First-principles data

* 2H-TaSe2 (space group P63/mmc), Sc substituting for Ta, 1 in 8: DFT (r2SCAN) (remark: doubtful: it includes the strain energy of another functional's geometry) substitution energy -1.27 eV
* monoclinic Zr₂PtGe₂ (zirconium platinum germanide) (space group C2/m): hybrid DFT (HSE06) energy of formation -1.02 eV per atom
* monoclinic S1 Se3 Sn1 Ta1 (space group Pm), 2D sheet, 1L nanosheet: HSE06+D3(BJ) (remark: doubtful: it includes the strain energy of another functional's geometry) energy of formation -0.52 eV per atom
* monoclinic sodium orthothioborate (Na₃BS₃) (space group C2/c), V_Na⁰ center (site 1 of 2), supercell size: 28 atoms, reference: pure elements: DFT (r2SCAN) defect formation energy 3.20 eV
* trigonal FePd₂O₆ (iron palladium oxide) (space group P3̄1m), 2D sheet, 1L nanosheet: r2SCAN+rVV10 (remark: doubtful) largest spin moment on one atom 3.430 μB
* monoclinic CuBi₃O₆ (copper bismuth oxide) (space group P2/m), (110)-oriented surface, thickness t = 12.6 Å: HSEsol (remark: doubtful: it includes the strain energy of another functional's geometry) surface energy 0.37 J/m²
* SrCaHgP2 (space group Cmc21): vdW-DF3-opt1 mean electron mass 0.12 electron masses
* monoclinic Tl₂Cu₂HfS₄ (thallium copper hafnium sulfide) (space group C2/m): DFT (r2SCAN) volume 21.0 Å³ per atom
* tetragonal Au1 Br4 Cl2 Cs2 Cu1 (space group I4/mmm), (100)-oriented surface, thickness t = 3.7 Å: hybrid DFT (HSE06) electron affinity 4.72 eV
* orthorhombic ZrVMoGe₂ (zirconium vanadium molybdenum germanide) (space group Pmc2₁): hybrid DFT (HSE06) energy of formation -0.42 eV per atom
* cubic intermetallic ZrPtIn (space group F4̄3m), (110)-oriented surface, thickness t = 4.5 Å: r2SCAN+SOC computed band gap 0.00 eV
* orthorhombic Sc₄S₃ (scandium sulfide) (space group Cmmm), Te_S center (site 1 of 2), on 1 of 12 sublattice sites: DFT (LDA) density of states within about 0.4 eV of the Fermi level 0.602 states/eV per atom
* TaNb3Ru2 (space group Amm2): MACE-MPA-0 (machine-learned potential) transverse speed of sound in a polycrystal 2.370 km/s, elastic Debye temperature 312.2 K
* tetragonal Sr₅O₄ (strontium oxide) (space group I4/m): SevenNet-0 (machine-learned potential) volume 20.4 Å³ per atom
* orthorhombic VNiGe (vanadium nickel germanide) (space group Pnma), (001)-oriented surface, thickness t = 10.5 Å: OFR2 work function 4.42 eV
* tetragonal intermetallic Ca₈Pt₅Au (space group I4̄), Cd_Ca center (3-fold site), on 1 of 16 sublattice sites: HISS density of states within about 0.4 eV of the Fermi level 0.334 states/eV per atom
* rhombohedral Cd4 Mg1 Se2 Te3 (space group R3m), (112̄0)-oriented surface, thickness t = 8.9 Å: DFT-PBEsol ionization potential 5.55 eV
* Ti2Se (space group C2/m), (001) surface, 9.1 Å film: hybrid DFT (HSE06) density of states within about 0.2 eV of the Fermi level 0.450 states/eV per atom
* rhombohedral intermetallic K₄CdBi₂ (space group R3̄m), (112̄0)-oriented surface, thickness t = 6.1 Å: hybrid DFT (HSE06) computed band gap 0.92 eV
* orthorhombic Ca2 Ge1 S4 (space group Fddd), (010)-oriented surface, thickness t = 12.1 Å: DFT (LDA) (remark: doubtful: it includes the strain energy of another functional's geometry) surface energy 0.70 J/m²
* tetragonal Sc₄Co₃RuC₈ (scandium cobalt ruthenium carbide) (space group I4̄2m): hybrid DFT (HSE06) density of states within about 0.4 eV of the Fermi level 0.205 states/eV per atom, energy of mixing from ScRuC2 and ScCoC2 in the P4/nmm structure 2.988 meV/atom
* orthorhombic tungsten monoboride: DFT (r2SCAN) energy of formation -0.36 eV per atom [experiment: WB (tetragonal, I41/amd): formation enthalpy = -71.1 kJ/mol (298 K)]
* monoclinic intermetallic PtCu₅ (space group P2/m), (001)-oriented surface, thickness t = 18.7 Å: DFT-PBEsol work function 4.98 eV
* intermetallic Nb₃Mo₂Ru, thin film exposing the (010) face, approximately 14 Å thick, {110} in cubic notation, with cobalt replacing the outermost ruthenium: hybrid DFT (HSE06) net moment 0.10 μB per atom
* monoclinic pentatungsten trisilicide (W₅Si₃) (space group C2/c), In_W center (6-fold site), on 1 of 20 sublattice sites: DFT-PBEsol density of states within about 0.4 eV of the Fermi level 0.584 states/eV per atom
* tetragonal Br2 Cl4 K2 Mn1 (space group I4/mmm): r2SCAN+rVV10 net moment 0.33 μB per atom
* Ca3LaSn12 (space group P4/mmm), neutral N interstitial, 32-atom cell: SOGGA density of states within about 0.4 eV of the Fermi level 0.454 states/eV per atom
* BaSrGe2 (space group Pmc21), (010) surface, 6.3 Å film: DFT-PBEsol work function 2.23 eV
* Cu4Ge2Te5Se (space group P1): MACE-MPA-0 (machine-learned potential) transverse speed of sound in a polycrystal 1.693 km/s, elastic Debye temperature 188.8 K
* rhombohedral potassium hexafluoroiridate(V) (KIrF₆) (space group R3̄m), (112̄0)-oriented surface, thickness t = 11.4 Å: r2SCAN+rVV10 (remark: doubtful: it includes the strain energy of another functional's geometry) surface energy 0.18 J/m²
* rhombohedral Hf₂Ta₂C₃ (hafnium tantalum carbide) (space group R3m): BEEF-vdW computed band gap 0.00 eV
* Nb2Cu (space group I4/mcm), (101) surface, 13.3 Å film: optB86b-vdW density of states within about 0.2 eV of the Fermi level 1.164 states/eV per atom